When MgCoIO<sub>6</sub> in P312 is calculated with DFT-r2SCAN, the energy separation ΔE to the next valence band is 0.14 eV. When CaAg3Zn2 in P63/mmc is calculated with DFT-r2SCAN, the Ca 3d contribution to N(E<sub>F</sub>) in states per eV per Ca atom is 0.42, the Ag 4d contribution to N(E<sub>F</sub>) in states per eV per Ag atom is 0.034 and the Zn 3d contribution to N(E<sub>F</sub>) in states per eV per Zn atom is 0.004. We ran r²SCAN+rVV10 on C<sub>30</sub>H<sub>26</sub>MnN<sub>4</sub>O<sub>4</sub>S<sub>2</sub> in P-1 and found that its nitrogen 2p occupation number per atom is 3.4, its mean energy of the filled nitrogen 2p states measured from the valence band edge is -5.65 eV, its hydrogen 1s occupation number per atom is 0.6, its mean energy of the filled hydrogen 1s states measured from the valence band edge is -6.97 eV, its manganese 3d occupation number per atom is 5.2 and its mean energy of the filled manganese 3d states measured from the valence band edge is -2.08 eV. When AcRhPuO<sub>6</sub> in P312 is calculated with r²SCAN+U, the cell volume per atom is 15.1 Å³/atom. We ran DFT-r2SCAN on LiGd<sub>2</sub>Ru in Fm-3m and found that its average QTAIM charge of Li is 0.82 e, its average QTAIM charge of Gd is 0.99 e and its average QTAIM charge of Ru is -2.79 e. When Ca2ZnAsP in P21/m is calculated with DFT-r2SCAN, the effective mass of electrons along the crystallographic b axis is 0.19 m₀, the electron effective mass along c is 0.33 m₀ and the electron effective mass perpendicular to the bc plane is 2.6 m₀. We ran r²SCAN+U on Li<sub>2</sub>CrF<sub>6</sub> in P2<sub>1</sub>/c and found that its shear modulus is 32.3 GPa, its elastic modulus (E) is 81.5 GPa, its ν is 0.26, its ρ<sub>calc</sub> is 3.25 g/cm3, its bulk modulus under hydrostatic loading is 57.3 GPa and its universal elastic anisotropy (A<sub>U</sub>) is 0.44. We ran DFT-r2SCAN on Y<sub>2</sub>AuGe in Amm2 and found that its real part ε<sub>1</sub> of the complex permittivity for 633 nm light is 3.4 and its imaginary part of the dielectric constant at a wavelength of 633 nm is 20.